DFT results

## a Si vacancy with added 3 H near the interface of Si4O5N2 on Si(001), 3.4 Å into the Si from interface 1
HISS results
remark: one site in one model; a nearby site is lower; a lower state of another sort isn't counted; not checked against measurements
Eb relative to 3 free H atoms (positive if bound), at fixed charge q = +1: 9.92 eV
Eb relative to 3 free H atoms (positive if bound), at fixed charge q = -1: 9.73 eV
energy released on binding 3 free H atoms, EF = E_VBM of Si: 9.92 eV
E_bind (positive = bound) referenced to 3 H atoms in vacuum, EF = EC of Si: 9.73 eV

## a Si vacancy with added 3 H near the interface of HfO2/SiO2 on Si0.75Ge0.25(001) strained to Si, 3.1 Å into the Si0.75Ge0.25 from interface 1, the upper (001) face of Si0.75Ge0.25 against SiO2
DFT-r2SCAN results
remark: one site in one model; a nearby site is lower; a lower state of another sort isn't counted; not checked against measurements
Eb relative to 3 free H atoms (positive if bound), at fixed charge q = -1: 9.09 eV

## a Si vacancy with added 3 H near the interface of Si3N4 on Si(001), 3.8 Å into the Si from interface 1
HISS results
remark: one site in one model; the defect moves or rebonds away from this site; includes a wider rearrangement of the stack; the carrier is trapped on other atoms nearby; not checked against measurements
Eb relative to 3 free H atoms (positive if bound), at fixed charge q = 0: 9.01 eV
Eb relative to 3 isolated H atoms (Eb > 0 if bound), EF at midgap of Si: 9.01 eV

## C vacancy with added 3 H near the interface of nitrided SiO2 on the polar faces of 4H-SiC, 3.8 Å inside 4H-SiC at interface 1 with nitrided SiO2 (Si face, (0001))
DFT-r2SCAN results
remark: one site in one model; not checked against measurements
binding energy (positive if bound) relative to 3 free H atoms (Fermi level at the CBM of 4H-SiC): 6.71 eV